Calculated properties

DD-r²SCAN run on diamond (C), Ni on a lattice site (NiC), total magnetic moment 1 μB for q = +1 and 2 μB for q = 0 (remark: the spin is unsure; such values missed their lab check) finished: emission width at 0 K (electron capture at charge +1) = 0.22 eV, emission width at 0 K (hole capture at charge 0) = 0.23 eV
HSE06 + Boltzmann transport with a constant mean free path run on Ta2PdSe6 in C2/m, r2SCAN structure, axes b < c < a (remark: the same calculation in r2SCAN missed its lab check; without dispersion, so weakly bound layers or chains may lie too far apart; the mean Hall coefficient's sign depends on the scattering that is assumed; so anisotropic that a polycrystal's value can lie far from the mean; numerically unsure, as it hardly conducts in one direction) finished: ordinary weak-field Hall coefficient at 295 K (negative if electron-like) (averaged over directions) = -85.1 ×10⁻¹⁰ m³/C
r²SCAN ΔSCF on r²SCAN+rVV10 geometries run on clean (110) surface of molybdenum, C atom (bonded to H, 2 C and Hf; C-C 1.41 to 1.42 Å, C-Hf 2.53 Å; one of 5 alike) of intact adsorbed HfCp2Me2, surface coverage 0.89 nm⁻² (remark: not checked against measurements; partly dissociated, with a bond stretched by over 18%; at best metastable, as a reacted form is lower) finished: core-level C 1s binding-energy shift (relative to C bonded to H, 2 C and Hf in gaseous HfCp2Me2, after adding the adsorbate-free surface's work function) = -0.53 eV, initial-state part of the C 1s shift (relative to C bonded to H, 2 C and Hf in gaseous HfCp2Me2, after adding the adsorbate-free surface's work function) = 1.51 eV, final-state (screening) part of the C 1s shift (relative to C bonded to H, 2 C and Hf in gaseous HfCp2Me2, after adding the adsorbate-free surface's work function) = -2.04 eV
r²SCAN+rVV10 run on SiMe3(NEt2) adsorbed on α-cristobalite SiO2(101) with 4.9 single silanols per nm², undissociated, 0.61 molecules/nm² finished: deformation energy of the surface = 0.23 eV, deformation energy of the adsorbate = 0.10 eV, interaction energy of the deformed adsorbate and surface = -1.35 eV, nonlocal dispersion term of the adsorption energy = -0.46 eV
r²SCAN-D4/SMD//B3LYP-D4 run on aqueous-phase reaction of Al(OH)2(NHAl(OH)2(H2O))(H2O) with NH2OH to give Al(OH)2(ONH2)(H2O) and Al(OH)2(NH2)(H2O), solutes in molecular (undissociated) form, 1 M in pure water, implicit solvation only (remark: checked against only a few measurements) finished: Gibbs energy of reaction at 25 °C = -58.4 kJ/mol
r²SCAN+rVV10 run on polar orthorhombic (Pca21) HfO2 with Ce on 3.12% of the cation sites, stress-free, one quasi-random Hf31CeO64 cell, uniform polarization reversal with the polar and spacer layers swapping roles (remark: another path to the same state is lower) finished: volume per cation site (at the transition state) = 35.43 Å³, theoretical band gap (at the transition state) = 2.5 eV
RPBE ΔSCF on r²SCAN+rVV10 geometries run on clean (111) surface of rhodium, C atom (bonded to 3 H and C) of intact adsorbed EtOH, surface coverage 1.01 nm⁻² (remark: not checked against measurements) finished: core-level C 1s binding-energy shift (relative to C bonded to 3 H and C in gaseous EtOH, after adding the adsorbate-free surface's work function) = -1.12 eV
r²SCAN+rVV10 run on individual Nb adatom on top of the second pseudomorphic Nb layer on W(110) (remark: functionals disagree on its spin; the added element's arrangement is assumed) finished: distance to the nearest Nb atom (at its lowest site) = 2.57 Å, height above the clean surface's outermost atom (at its lowest site) = 1.91 Å, Bader charge (at its lowest site) = -0.02 e, magnitude of its Hirshfeld spin moment (at its lowest site) = 1.36 μB
r²SCAN-D4/SMD//B3LYP-D4 with 12 explicit outer waters run on aqueous equilibrium [TiOCl3(OH)]²⁻ + Cl⁻ + H⁺ ⇌ [TiOCl4(H2O)]²⁻ (remark: not checked against measurements, and ωB97M-V/SMD's mean absolute error on binding constants is 1.8 log units) finished: log10 of the equilibrium constant at 25 °C = -1.6
r²SCAN run on Si3Ge (P-4m2) with Sb on 0.694% of the Si sites (2.5×10²⁰ cm⁻³), ordered alloy, periodic array of neutral dopants, site beside 2 Si and 2 Ge, at the undoped r2SCAN lattice, site symmetry mm2, no spin-orbit coupling (remark: the same calculation in HSE06 missed its lab check; another form is close in energy, and other methods may prefer it; the sampled k-points may miss some valleys) finished: optical effective mass (undoped host with as many electrons in jellium) = 0.436 m_e, unscreened plasma energy (undoped host with as many electrons in jellium) = 0.892 eV
LDA on r²SCAN+rVV10 geometries run on isolated slab with 7 metal-atom layers built from bulk P42/nmc ZrO2 in the (112) orientation, hkl relative to a 3.6 Å × 3.6 Å × 5.2 Å cell, unpassivated (remark: not checked against measurements) finished: surface energy (mean of both faces) = 1.8 J/m2, energy relative to the bulk monoclinic (P21/c) phase = 653.3 meV per cation, energy of the crystal that it was cut from relative to the bulk monoclinic (P21/c) phase = 54.7 meV per cation, magnitude of the difference between its faces' vacuum levels = 0.00 eV
r²SCAN run on MoSi2 in I4/mmm, C11b structure, in tension along [110], other stresses relaxed (remark: past the first instability in r2SCAN) finished: volume change (at 27.5% tensile strain) = 22.3 %
PBE0-D3(BJ)//ωB97X-D3(BJ) run on the gas-phase dissociative ionization e⁻ + AlCpH2 → AlH2 + Cp⁺ + 2 e⁻ (remark: not checked against measurements) finished: thermochemical threshold energy at 0 K = 11.58 eV
LAK on r²SCAN geometries run on a-InGaZnO4 (cooling rate 3 K/ps), Ga atom (bonded to 4 O; 3.67 Å from the defect) at an O vacancy (charge +2; the missing O was bonded to 2 In, 1 Ga and 1 Zn; nearest metals In at 2.0 Å, Zn at 2.1 Å, Ga at 2.3 Å, In at 2.8 Å and In at 2.8 Å) (remark: such values missed their lab check; a learned potential made the glass; includes a lasting rearrangement of the glass) finished: quadrupole coupling C_Q of ⁷¹Ga = -19.0 MHz
LC-ωPBE-D3(BJ)/SMD//B3LYP-D4 run on Si–H bond-breaking reaction of the model silicon cluster SiH(SiH3)2-H with NH2O⁻ in water, 3 added explicit waters, c(etchant) = 1 mol/L, along the associative path (remark: this method missed its lab check; the change with temperature is unreliable) finished: log10 of the Eyring rate per bond in s⁻¹ (80 °C, 1 mol/L of etchant) = 0.3
ωB97X-D3(BJ) run on gaseous MoF2, name: molybdenum difluoride finished: zero-point energy = 0.089 eV
harmonic transition-state theory on rev-vdW-DF2 run on cleavage of chlorine from surface-bound SiCl3I, with SiCl2I and Cl both staying adsorbed, on Mo3Si(110) terminated by silicon (remark: this method missed its lab check on barriers; an adsorbed state has a lower form, perhaps behind a barrier; DFT didn't follow the whole path) finished: log10 of the forward rate constant in s⁻¹ (200 °C) = 11.5, log10 of the forward rate constant in s⁻¹ (300 °C) = 11.7, log10 of the forward rate constant in s⁻¹ (400 °C) = 11.8
r²SCAN+rVV10 run on amorphous Si3N4 (NH2: 4.3 nm⁻², NH: 4.3 nm⁻²), F atom (in F5Mo; bonded to Mo; F-Mo 1.88 Å; one of 4 alike) of reacted MoF6 (split into F5Mo (on N) and F (on Si)), surface coverage 0.86 nm⁻² (remark: one small patch, and a learned potential made the glass; the surface is metastable, as it has a lower form; other products may be lower) finished: height above the adsorbate-free surface's top heavy atom = 0.7 Å
r²SCAN run on cubic Si in Fd-3m, no. 227, Cr_i at the (111) ESF, in the q = +1 charge state (remark: not checked against measurements) finished: segregation energy (on the lowest site in or beside the fault, negative if bound) = -0.011 eV
PBE0-D3(BJ) on r²SCAN+rVV10 geometries run on amorphous SiCN:H with a hydrogen content of 39 at.% (simulation cell Si36N22C28H54), reaction Si-C + H2O → Si-OH + H-C of one molecule with one Si-C bond, for one 1.92 Å Si–C bond selected for low transition-state energy, attacked Si coordinated by 2 N and 2 C, leaving C by 1 H and 3 Si, at 93°, 102° and 146° to the breaking bond (remark: barely checked against measurements; the glass is a bond-switching model; probably about 0.2 eV too low, to judge by coupled cluster on molecules) finished: transition-state energy (relative to the free gas and the empty glass) = 0.59 eV, activation barrier (from the molecule's lowest state beside the bond) = 0.98 eV
ωB97M-V//ωB97X-D3(BJ) run on gaseous Mo(cod)(CO)⁺, cation of: carbonyl(1,5-cyclooctadiene)molybdenum finished: ground-state spin multiplicity = 2
rev-vdW-DF2 run on Sn on Ga's site in free-standing monolayer GaSe (remark: not checked against measurements) finished: formation energy when neutral (from α-Sn and solid Ga) = 1.52 eV
RPBE + a Boltzmann size-effect model run on PdBi in P63/mmc, averaged over orientations, single crystal with fully diffuse surfaces (remark: not checked against measurements; its bulk resistivity comes from a calculation that missed its lab check) finished: square-wire resistivity at 295 K (5 nm wide) = 34.8 μΩ cm, square-wire resistivity at 295 K (10 nm wide) = 23.9 μΩ cm, square-wire resistivity at 295 K (20 nm wide) = 18.5 μΩ cm, square-wire resistivity at 295 K (50 nm wide) = 15.4 μΩ cm
r²SCAN on r²SCAN+rVV10 geometries run on free-standing slab model of the anatase (I41/amd) TiO2 (112) surface containing 6 cation layers, HCl adsorbed on both faces, 1 per 29 Å² on each (remark: not checked against measurements) finished: surface energy (mean of both faces, relative to the crystal and free HCl at 0 K) = 0.4 J/m2, energy change from the bare film (per HCl taken up, negative if favorable) = -1.147 eV
r²SCAN run on tetragonal Pt5ZnAs in P4/mmm, no. 123, r2SCAN-relaxed structure finished: product ρλ of resistivity and mean free path (constant mean free path, along a) = 14.7 ×10⁻¹⁶ Ω m², product ρλ of resistivity and mean free path (constant mean free path, along c) = 15.0 ×10⁻¹⁶ Ω m², product ρλ of resistivity and mean free path (constant mean free path, from the conductivity's mean over directions) = 14.8 ×10⁻¹⁶ Ω m²
ωB97M-V//ωB97X-D3(BJ) run on gas-phase dissociation AlMe2(OtBu) → AlMe(OtBu) + CH3 (remark: not checked against measurements) finished: bond dissociation energy at 0 K = 3.64 eV
harmonic transition-state theory on optB88-vdW//rev-vdW-DF2 run on the reaction Ru(acac)2* + H* → Ru(acac)* + Hacac* on Al-terminated RuAl(100), Hacac: acetylacetone (enol), acac: acetylacetonate (remark: the same calculation in rev-vdW-DF2 missed its lab check on barriers; only an estimate, as no saddle converged) finished: log10 of the forward rate constant in s⁻¹ (200 °C, per site at unit coverages) = -14.5, log10 of the forward rate constant in s⁻¹ (300 °C, per site at unit coverages) = -9.7, log10 of the forward rate constant in s⁻¹ (400 °C, per site at unit coverages) = -6.4, log10 of the backward rate constant in s⁻¹ (300 °C, per site at unit coverages) = -3.4
r²SCAN run on C-doped InAs (F-43m, 6.6×10²⁰ cm⁻³, 3.7% of In sites substituted), ordered neutral dopants, r2SCAN+rVV10 lattice parameters of the pristine host, spin-orbit coupling neglected (remark: not checked against measurements) finished: theoretical band gap of the undoped host = 0.134 eV
ωB97M-V/SMD//B3LYP-D4 run on Si-Si bond cleavage in SiH2(OH)-SiH(SiH3)2 (a cluster model of silicon) by F⁻ in aqueous solution, 3 added explicit waters, c(etchant) = 1 mol/L, along the associative path (remark: this method missed its lab check) finished: Gibbs energy barrier at 25 °C (largest rise from the reactants or any minimum reached first) = 35.8 kJ/mol, log10 of the Eyring rate per bond in s⁻¹ (25 °C, 1 mol/L of etchant) = 6.5, log10 of the second-order Eyring rate constant per bond in L mol⁻¹ s⁻¹ (25 °C, dilute limit) = 6.5
PBEsol run on La,Nb-codoped polar orthorhombic ZrO2 (Pca2₁) with 6.25% La and 6.25% Nb on the cation sites, zero stress, single Zr28La2Nb2O64 SQS, homogeneous polarization switching via Pbcm, O ions crossing the cation planes (remark: the same calculation in r2SCAN+rVV10 missed its lab check; real films switch at far lower fields) finished: intrinsic coercive field from the path's steepest slope (forward) = 14.0 MV/cm, intrinsic coercive field from the path's steepest slope (backward) = 13.6 MV/cm
PBEsol run on cubic NiAl in Pm-3m, no. 221, step along [011] on the Al-terminated (100) surface, unreconstructed, one layer high, from the vicinal (5 -1 1) surface with terraces 10.1 Å wide, third lowest-energy edge termination in PBEsol at midway chemical potentials, whose least coordinated atom is Al with 4 neighbours, with 1 more Al atom per period than the crystal and its terraces would have, mean over the Ni atoms with 13 neighbours within 2.98 Å finished: outward displacement from the bulk site (normal to the vicinal surface) = 0.06 Å, mean change in its bond lengths from the bulk = 0.3 %, centre of its occupied d states (relative to the Fermi level) = -2.40 eV
HSE06 run on O interstitial in amorphous In-Ga-Zn-O (In:Ga:Zn = 10:1:1), where, in charge state 0, a peroxide bond joins an O lying 2.12 Å from In and 2.15 Å from Ga to an O lying 2.17 and 2.18 Å from two In atoms (remark: a learned potential made the glass; not checked against measurements, and a related check on crystals missed; the RPA puts such levels lower in energy; one site in one model) finished: transition level below conduction band (0/-2) = 0.62 eV